With r2SCAN-D4/SMD//B3LYP-D4 with no outer waters, we obtain for the aqueous conversion of [Ba(HO2)(OH)(H2O)6] (distorted dodecahedral, singlet, ligand bound by 1 O, protonated at O) to [Ba(HO2)(OH)(H2O)5] (capped trigonal prismatic, singlet, ligand bound by 1 O, protonated at O) (balanced by liquid water; ligand, in any protonation state: peroxide) (remark: not checked against measurements) a ΔG°(25 °C) of 8.5 kJ/mol.

With PBE0-D3(BJ)/SMD//B3LYP-D4 with no outer waters, we obtain for the aqueous conversion of [Cu(CH5N)(H2O)3]⁺ (roughly seesaw, singlet, ligand bound by 1 amine N) to [Cu(CH5N)(H2O)]⁺ (linear, singlet, ligand bound by 1 amine N) (balanced by liquid water; ligand, in any protonation state: methylamine) (remark: not checked against measurements) a ΔG°(25 °C) of -15.2 kJ/mol.

With ωB97M-V/SMD//B3LYP-D4 with no outer waters, we obtain for the aqueous conversion of [Cu(H2PO4)(H2O)5]⁺ (octahedral, doublet, ligand bound by 1 phosphoryl O, protonated at phosphoryl O ×2) to [Cu(H2PO4)(H2O)3]⁺ (square planar, doublet, ligand bound by 1 phosphoryl O, protonated at phosphoryl O ×2) (balanced by liquid water; ligand, in any protonation state: phosphate) (remark: not checked against measurements) a ΔG°(25 °C) of 11.9 kJ/mol.

Calculations on the aqueous conversion of [Ru(C2O4)(H2O)4] (octahedral, singlet, ligand bound by 2 carboxyl O) to [Ru(C2O4)(H2O)5] (octahedral, singlet, ligand bound by 1 carboxyl O) (balanced by liquid water; ligand, in any protonation state: oxalate) with ωB97M-V/SMD//B3LYP-D4 with no outer waters (remark: not checked against measurements) yield a ΔG°(25 °C) of 33.3 kJ/mol.

Calculations on the aqueous conversion of [MoO3(C2H3O2)(C2H4O2)]⁻ (distorted octahedral, singlet, ligand bound by 3 carboxyl O, protonated at carboxyl O) to [MoO2(C2H3O2)2(OH)(H2O)]⁻ (octahedral, singlet, ligand bound by 2 carboxyl O) (balanced by liquid water; ligand, in any protonation state: acetate) with r2SCAN-D4/SMD//B3LYP-D4 with no outer waters (remark: not checked against measurements) yield a ΔG°(25 °C) of 9.6 kJ/mol.

Calculations on the aqueous conversion of [Hf(C3H2O4)2(H2O)3] (distorted pentagonal bipyramidal, singlet, ligand bound by 4 carboxyl O) to [Hf(C3H2O4)(C3H3O4)(OH)(H2O)3] (pentagonal bipyramidal, singlet, ligand bound by 3 carboxyl O, protonated at carboxyl O) (balanced by liquid water; ligand, in any protonation state: malonate) with ωB97M-V/SMD//B3LYP-D4 with no outer waters (remark: not checked against measurements) yield a ΔG°(25 °C) of 13.1 kJ/mol.

With ωB97M-V/SMD//B3LYP-D4 with no outer waters, we obtain for the aqueous conversion of [Ce(HO2)3(H2O)3] (roughly tricapped trigonal prismatic, doublet, ligand bound by 3 O and 3 OH, protonated at coordinated O ×3) to [Ce(HO2)3(H2O)2] (dodecahedral, doublet, ligand bound by 3 O and 3 OH, protonated at coordinated O ×3) (balanced by liquid water; ligand, in any protonation state: peroxide) (remark: not checked against measurements) a ΔG°(25 °C) of -0.4 kJ/mol.

Calculations on the aqueous conversion of [FeCl(OH)(H2O)4]⁺ (octahedral, sextet) to [FeCl(OH)(H2O)3]⁺ (trigonal bipyramidal, sextet) (atom balance closed with H2O(liq)) with r2SCAN-D4/SMD//B3LYP-D4 with no outer waters (remark: not checked against measurements) yield a ΔG°(25 °C) of 11.8 kJ/mol.

With ωB97M-V/SMD//B3LYP-D4 with no outer waters, we obtain for the aqueous conversion of [Pb(C6H4O2)(H2O)2] (distorted seesaw, singlet, ligand bound by 2 phenolic O) to [Pb(C6H4O2)] (bent, singlet, ligand bound by 2 phenolic O) (balanced by liquid water; ligand, in any protonation state: catecholate) (remark: not checked against measurements) a ΔG°(25 °C) of -0.7 kJ/mol.

Calculations on the aqueous conversion of [Ni(OH)2(H2O)4]⁺ (octahedral, doublet) to [NiO(H2O)5]⁺ (octahedral, quartet) (atom balance closed with H2O(liq)) with PBE0-D3(BJ)/SMD//B3LYP-D4 with no outer waters (remark: not checked against measurements) yield a ΔG°(25 °C) of -1.8 kJ/mol.

With r2SCAN-D4/SMD//B3LYP-D4 with no outer waters, we obtain for the aqueous conversion of [Zn(SO4)2(H2O)4]²⁻ (octahedral, singlet, ligand bound by 2 sulfuryl O) to [Zn(SO4)2(H2O)3]²⁻ (square pyramidal, singlet, ligand bound by 2 sulfuryl O) (balanced by liquid water; ligand, in any protonation state: sulfate) (remark: not checked against measurements) a ΔG°(25 °C) of 6.2 kJ/mol.

Calculations on the aqueous conversion of [Zn(C2H2N3)(H2O)5]⁺ (octahedral, singlet, ligand bound by 1 ring N) to [Zn(C2H2N3)(H2O)4]⁺ (trigonal bipyramidal, singlet, ligand bound by 1 ring N) (balanced by liquid water; ligand, in any protonation state: 1,2,3-triazole) with ωB97M-V/SMD//B3LYP-D4 with no outer waters (remark: not checked against measurements) yield a ΔG°(25 °C) of 2.5 kJ/mol.

Calculations on the aqueous conversion of [Hg(C2H5NO2)(OH)(H2O)]⁺ (seesaw, singlet, ligand bound by 1 amine N and 1 carboxyl O, protonated at carboxyl O) to [Hg(C2H5NO2)(OH)(H2O)2]⁺ (seesaw, singlet, ligand bound by 1 carboxyl O, protonated at amine N) (balanced by liquid water; ligand, in any protonation state: glycinate) with ωB97M-V/SMD//B3LYP-D4 with 12 explicit outer waters and a learned potential's vibrations (remark: not checked against measurements; unsure by about 10 kJ/mol) yield a ΔG°(25 °C) of 22.0 kJ/mol.

Calculations on the aqueous conversion of [NiCl3(H2O)3] (octahedral, doublet) to [NiCl3(H2O)2] (square pyramidal, doublet) (atom balance closed with H2O(liq)) with r2SCAN-D4/SMD//B3LYP-D4 with no outer waters (remark: not checked against measurements; spin-contaminated) yield a ΔG°(25 °C) of 21.9 kJ/mol.

Calculations on the aqueous conversion of [Ga(C2H8N2)2(H2O)2]³⁺ (octahedral, singlet, ligand bound by 4 amine N) to [Ga(C2H8N2)(C2H9N2)(OH)(H2O)]³⁺ (trigonal bipyramidal, singlet, ligand bound by 3 amine N, protonated at amine N) (balanced by liquid water; ligand, in any protonation state: ethylenediamine) with LC-ωPBE-D3(BJ)/SMD//B3LYP-D4 with no outer waters (remark: not checked against measurements) yield a ΔG°(25 °C) of 21.0 kJ/mol.

With PBE0-D3(BJ)/SMD//B3LYP-D4 with no outer waters, we obtain for the aqueous conversion of [NbOCl(OH)3(H2O)]⁻ (distorted octahedral, singlet) to [NbOCl(OH)3]⁻ (square pyramidal, singlet) (atom balance closed with H2O(liq)) (remark: not checked against measurements) a ΔG°(25 °C) of -6.3 kJ/mol.